Simulation summary

According to r2SCAN, the (113) surface of Sc4O4SeS2 [Amm2] has a surface energy of 0.87 J/m2.

According to r2SCAN, a Li2LaTa2O7(101) slab [I4/mmm, no. 139] has a surface energy of 1.10 J/m2.

According to a fit to the RPA's screening (on r2SCAN's bands), FeSi-type RuSi [P2_13, no. 198] has an inverse range of the screening of 1.51 Å⁻¹.

According to Boltzmann equation in r2SCAN, NaScGe2O6 [C2/c, no. 15] has a share of the lattice thermal conductivity that is tunnelling between modes at 300 K by the Boltzmann equation in r2SCAN of 20.04 %, a ratio of the best direction's lattice thermal conductivity to the worst's at 300 K by the Boltzmann equation in r2SCAN of 1.60, a lattice thermal conductivity in its worst direction at 300 K by the Boltzmann equation in r2SCAN of 2.50 W/(m K), a mean width of the phonons, as a share of their frequency, at 300 K by the Boltzmann equation in r2SCAN of 3.52 % and a mean lattice thermal conductivity in r2SCAN at 300 K of 3.06 W/(m K).

According to HSE06, Cu2ZnSnTe3Se [Cm, no. 8] has a calculated band gap of 0.52 eV.

At the isotropic Eliashberg theory in r2SCAN level, Li5Ag [C2/m, no. 12] shows a superconducting temperature by isotropic Eliashberg theory in r2SCAN, with any correction for spin-orbit coupling of 0.5 K.

According to r2SCANh, MgSb2O6 [P42/mnm] has a static dielectric constant of 9.6.

According to r2SCAN, with a whole hole, beta-Cr2P2O7 has a cross-section at the first peak of the O K edge with a whole hole of 1.512 Mb, a first peak of the O K edge with a whole hole of 536.89 eV, a first inflection of the O K edge with a whole hole of 533.3 eV and a tallest peak of the O K edge with a whole hole of 536.9 eV.

According to r2SCAN, double perovskite Sr2CuTeO6 has a formation energy of -2.04 eV/atom.

At the ensemble Monte Carlo (on r2SCAN's valleys corrected by HSE06, with an input set by hand) level, AgZn2BO4 [I-42m, no. 121] (bands: hse06, direction: fastest, kelvin: 300, field: 100, length: 50, deformation: 2.0) (remark: with an input chosen by hand) shows a maximum drift velocity of electrons of 2.32 10⁷ cm/s, a field at which electrons reach 90% of their maximum velocity of 320 kV/cm, a drift velocity of electrons at 100 kV/cm of 1.09 10⁷ cm/s, a mean energy of electrons at 100 kV/cm of 0.059 eV, a mean velocity of electrons over their first 50 nm at 100 kV/cm of 1.03 10⁷ cm/s and an electron mobility along the field by Monte Carlo of 190 cm²/(V s).

According to r2SCAN+rVV10, Ca2Al2O5 [Ima2, no. 46] has a calculated band gap of 4.29 eV.

At the r2SCAN+U level, CuNbO3 [R3c, no. 161] shows a density of 6.08 g/cm³ and an energy above competing phases of 53 meV/atom.